ordered Mg<sub>0.25</sub>Cd<sub>0.75</sub>S (No. 38) by WC -> calculated smallest direct gap 1.550 eV